Simulation summary

Task: estimate the OFR2 result for the (001) surface of Ba2ScO4 (I4/mmm) (19.8 Å film).
Answer: N(E) within ~0.2 eV of E_F 1.205 states/eV per atom

Task: estimate the DFT-LDA result for the Cs2AgVS4(010) surface (Fddd) (13.9 Å film) (remark: doubtful: it includes the strain energy of another functional's geometry).
Answer: γ_surf 0.25 J/m2

Q: What does PBEsol+DMFT give for Ru2Al3 (Fmmm)?
A: The maximum dynamically screened moment of a d shell in the paramagnetic state is 0.036 Bohr magnetons, the largest instantaneous d-shell moment m_inst is 1.365 Bohr magnetons and the mass enhancement factor is 1.082.

Task: estimate the BEEF-vdW result for Ba substituting for La in MgLa2Si2 (P4/mbm) (1 in 12) (remark: doubtful: it includes the strain energy of another functional's geometry).
Answer: substitution energy E_sub 1.27 eV

Task: estimate the HISS result for Ta_Sc in NaCl-type ScS (1 in 16).
Answer: N(E) within ~0.4 eV of E_F 0.416 states/eV per atom

Q: What does EAM (force field) give for the TaNi6Cu5(001) surface (P2/m) (6.1 Å film)?
A: The γ_surf is 1.44 J/m2.

Task: estimate the HSE06 hybrid DFT result for Mn_Co in FeCoNi2B2 (Cm) (1 in 6).
Answer: N(E) within ~0.4 eV of E_F 0.229 states/eV per atom, degree of spin polarisation around E_F -1.02 %, net spin magnetisation per cell 32.41 Bohr magnetons and maximum spin magnetic moment on a single atom 3.604 Bohr magnetons

Q: What does HSE06 hybrid DFT give for Sr3NiAu (C2/m) (remark: doubtful: it includes the strain energy of another functional's geometry)?
A: The ΔE_f is -0.26 eV/atom.

Task: estimate the r2SCAN+rVV10 result for V_As[0] (site 2 of 5) in ordered In0.2Ga0.2Al0.6As (Cm) (30-atom cell, from the pure elements) (remark: doubtful: it includes the strain energy of another functional's geometry).
Answer: E_form 4.50 eV

Q: What does HSE06 hybrid DFT give for ScAg3AsPO8 (Cm)?
A: The ΔE_f is -1.73 eV/atom.

Task: estimate the DFT-LDA result for V_Ni[0] (site 3 of 3) in Y4Ni3Bi8 (P-4m2) (30-atom cell).
Answer: N(E) within ~0.4 eV of E_F 0.589 states/eV per atom

Task: estimate the HSE06 hybrid DFT result for Fe4NiAl5 (P4/mmm).
Answer: computed E_g 0.00 eV

Task: estimate the DFT (PBEsol) result for Cu substituting for Mg in Sr2MgSO6 (Fm-3m) (1 in 4) (remark: doubtful: the moment doesn't fit the electron count, so bands are partly filled on this k-mesh).
Answer: net spin magnetisation per cell 0.763 Bohr magnetons and maximum spin magnetic moment on a single atom 0.439 Bohr magnetons

Task: estimate the v2-sregTM result for Co5Cu2 (C2/m).
Answer: N(E) within ~0.4 eV of E_F 0.840 states/eV per atom, degree of spin polarisation around E_F -64.16 % and maximum spin magnetic moment on a single atom 1.697 Bohr magnetons

Task: estimate the EV93 result for the Si4C3Ge(110) surface (Pmc21) (8.6 Å film).
Answer: ionisation energy 4.88 eV

Q: What does r2SCAN meta-GGA give for ordered InP0.2As0.4Sb0.4 (Imm2)?
A: The a-axis lattice constant is 4.417 angstrom, the b lattice parameter is 22.06 angstrom and the unit-cell edge length c is 6.245 angstrom.

Task: estimate the HSE06 hybrid DFT result for Zr_Hf in HfMn2Ga5 (C2/m) (1 in 4).
Answer: N(E) within ~0.4 eV of E_F 0.267 states/eV per atom, degree of spin polarisation around E_F -10.06 %, net spin magnetisation per cell 26.49 Bohr magnetons and maximum spin magnetic moment on a single atom 3.691 Bohr magnetons

Q: What does r2SCAN+rVV10 give for Cu_Ga[0] (next to 6 Cu) in Hf2NiCu3Ga2 (P3m1) (32-atom cell)?
A: The N(E) within ~0.4 eV of E_F is 0.440 states/eV per atom.

Q: What does r2SCAN meta-GGA give for Mo_Cr in V4CrMn3 (P4/mmm) (1 in 4)?
A: The a-axis lattice constant is 2.873 angstrom, the unit-cell edge length c is 11.54 angstrom, the mean dopant–neighbour distance over the 8 closest atoms is 2.538 angstrom and the volume change per atom is 1.281 %.

Task: estimate the r2SCAN+D3(BJ) result for a sheet of Ca2In2S5 (P-3m1) (1 layer).
Answer: ΔE_f -1.55 eV/atom

Q: What does HSE06 hybrid DFT give for the (101) surface of La2Ni2O5 (P42/m) (8.3 Å film)?
A: The electron affinity is 2.78 eV.

Task: estimate the DFT (PBEsol) result for the Zr2N2Te(11-20) surface (P63/mmc) (3.7 Å film).
Answer: electron affinity 4.65 eV

Q: What does DFT (PBEsol) give for a (11-20)-oriented slab of Pt2ZnGe2 (about 9 Å thick (on the ordered crystal's own axes), with Ag for the outermost Pt)?
A: The computed E_g is 0.00 eV.

Q: What does DFT (PBEsol) give for a two-dimensional (2D) nanosheet of Hf2VS4Te2?
A: The electron work function is 5.28 eV.

Task: estimate the DFT (PBEsol) result for Ti_Nb[0] (6-fold site) in ZnTiNb2O8 (P2) (24-atom cell).
Answer: net spin magnetisation per cell 1 Bohr magnetons and maximum spin magnetic moment on a single atom 0.376 Bohr magnetons

Q: What does r2SCAN meta-GGA give for W_Pd (site 2 of 2) in D022 Pd3In (1 in 24)?
A: The substitution energy E_sub is 2.30 eV.

Q: What does DFT (PBEsol) give for Rh_Co in Mn2CoGe (F-43m) (1 in 8) (remark: doubtful)?
A: The N(E) within ~0.4 eV of E_F is 0.742 states/eV per atom, the degree of spin polarisation around E_F is 66.15 %, the net spin magnetisation per cell is 24.01 Bohr magnetons and the maximum spin magnetic moment on a single atom is 2.665 Bohr magnetons.

Task: estimate the BEEF-vdW result for ordered CdSnP0.5As1.5 (C2).
Answer: atomic volume 29.2 Å³/atom

Q: What does r2SCAN+rVV10 give for Mn_Ti in D019 Ti3In (P63/mmc) (1 in 18) (remark: doubtful: the cells may be in different spin or electronic states, so their differences needn't come from the stated change)?
A: The substitution energy E_sub is -0.06 eV.

Q: What does HSE06 hybrid DFT give for Cu_Ti in TiPd2 (I4/mmm) (1 in 9)?
A: The N(E) within ~0.4 eV of E_F is 0.441 states/eV per atom.

Task: estimate the GFN1-xTB (tight binding) result for SnSi5C2Ge4 (P3m1).
Answer: N(E) within ~0.4 eV of E_F 0.109 states/eV per atom

Task: estimate the DFT (PBEsol) result for Cu substituting for Cd in CdZn4O5 (I-4m2) (1 in 5).
Answer: substitution energy E_sub 1.55 eV